First-principles data

Rh, substitutional Ag atom
functional: DFT-r2SCAN
remark: the same calculation in PBEsol missed its lab check
elastic dipole P, with P$_{ij}$ = P δ$_{ij}$ (positive for expansion of the host): 5.5 eV

Si, substitutional Be atom, global-minimum configuration found for each charge state
functional: DD-r2SCAN
elastic dipole P at charge -2, Fermi level at the valence band maximum, with P$_{ij}$ = P δ$_{ij}$ (positive for expansion of the host): -4.5 eV

Al [Fm-3m], Pd on Al's site
functional: DFT-PBEsol
remark: this method missed its lab check
elastic dipole P, with P$_{ij}$ = P δ$_{ij}$ (positive for expansion of the host): -3.0 eV

diamond (C), substitutional Cu atom, global-minimum configuration found for each charge state
functional: DFT-HSE06
diagonal component of the isotropic elastic dipole tensor, P$_{11}$ = P$_{22}$ = P$_{33}$ (charge state 0, positive for lattice expansion): 26.0 eV

zinc-blende Si$_{0.5}$Ge$_{0.5}$, interstitial Cr atom, ordered alloy, at the energy minimum of the migration path
functional: DFT-PBEsol
remark: a rival form or path lies close; not checked against measurements
elastic dipole P at charge +1, Fermi level at the valence band maximum, with P$_{ij}$ = P δ$_{ij}$ (positive for expansion of the host): 4.4 eV

zinc-blende GaAs [F-43m], interstitial Li, in the lowest form on its migration path
functional: DFT-HSE06
remark: a rival form or path lies close; the same calculation in r2SCAN missed its lab check
elastic dipole P at charge +1, Fermi level at the valence band maximum, with P$_{ij}$ = P δ$_{ij}$ (positive for expansion of the host): 4.1 eV

CsCl-type RuAl, Ru-on-Al antisite defect
functional: DFT-r2SCAN
remark: not checked against measurements
elastic dipole P, with P$_{ij}$ = P δ$_{ij}$ (positive for expansion of the host): 3.4 eV

Ni, substitutional Y atom
functional: RPBE
remark: this method missed its lab check
elastic dipole P, with P$_{ij}$ = P δ$_{ij}$ (positive for expansion of the host): 16.1 eV

TiN, Al-for-Ti substitution
functional: DFT-r2SCAN
remark: not checked against measurements
elastic dipole P, with P$_{ij}$ = P δ$_{ij}$ (positive for expansion of the host): -3.6 eV

fluorite-type CoSi2 [Fm-3m], vacancy of Si
functional: RPBE
remark: not checked against measurements
elastic dipole P, with P$_{ij}$ = P δ$_{ij}$ (positive for expansion of the host): -5.1 eV

3C-SiC [F-43m], W on Si's site, in its lowest form at each charge
functional: DD-r2SCAN
remark: not checked against measurements
elastic dipole P at charge +2, Fermi level at the valence band maximum, with P$_{ij}$ = P δ$_{ij}$ (positive for expansion of the host): 8.1 eV

Pt [Fm-3m], Sb on Pt's site
functional: DFT-PBEsol
remark: this method missed its lab check
elastic dipole P, with P$_{ij}$ = P δ$_{ij}$ (positive for expansion of the host): 8.2 eV